{"compound": "Mn₃WO₆", "space_group": "R3", "system": "Mn-site Fe (FeMn) (site 2 of 3), site fraction 1/12", "method": "HSE06 hybrid DFT", "theoretical gap between filled and empty levels [eV]": 1.892, "net spin moment of the cell [μB]": 19, "largest spin moment on one atom [μB]": 4.534}